formula; space group; case; method; result
hafnium zirconium titanium oxide HfZrTi₂O₈; C2/m, monoclinic; biaxial ε_∥ = -0.5%, (100) plane; DFT-r2SCAN; "harmonic mean of the directional hole effective masses 2.005 m_e; E(ε) − E(0) 0.640 meV/atom; mean in-plane stress (negative in compression) -1.597 GPa"
MnCoP; Pnma; -2.25% biaxial strain in the (001) plane, other dimensions held; MACE-MPA-0 (machine-learned potential); "E(ε) − E(0) 11.55 meV/atom; mean in-plane stress (negative in compression) -7.538 GPa"
InBN₂; R3m, rhombohedral; under 5 GPa; HSE06@PBE; theoretical energy band gap 1.95 eV
InBeN; Cmce; -; DFT-PBEsol; lowest q = 0 optical phonon frequency ν_opt (minus sign if imaginary) 48.69 cm^-1
vanadium tantalum carbide VTaC₂; R3̄m, rhombohedral; -; rSCAN; "DOS near E_F (about ±0.2 eV) 0.396 states/eV per atom; average electron speed at the Fermi level 5.028 10⁵ m/s"
SnGe3Si2Sb8; Pm; -; DFT-PBEsol; cell volume per atom 29.2 Å^3/atom
intermetallic Au₃Ag₃Sn₂; Pm, monoclinic; -; TPSS; electronic DOS g(E_F) 0.305 states/eV per atom
PtNiCu; P3m1; -; MACE-MPA-0 (machine-learned potential); "polycrystalline shear modulus in the Voigt-Reuss-Hill approximation 72.43 GPa; VRH-averaged elastic modulus E 192.4 GPa; elastic stiffness constant C11 325.8 GPa; elastic stiffness constant C12 148.7 GPa; elastic stiffness constant C13 114.9 GPa; elastic stiffness constant C33 284.5 GPa"
HfWO5; Pmc21; -; DFT-r2SCAN; theoretical smallest direct gap 2.830 eV
δ-titanium(II) hydride; Fm3̄m, cubic; -; DFT-PBEsol; average electron speed at the Fermi level 1.943 10⁵ m/s
B2 cobalt monoaluminide; -; biaxial ε_∥ = +1%, (001) plane; DFT-PBEsol; "DOS near E_F (about ±0.2 eV) 0.434 states/eV per atom; average electron speed at the Fermi level 2.806 10⁵ m/s; E(ε) − E(0) 2.449 meV/atom; mean in-plane stress (negative in compression) 3.267 GPa"
PbZnSSe; R3m, rhombohedral; -; PET-MAD-S 1.6 (machine-learned potential); heat of formation -0.65 eV per atom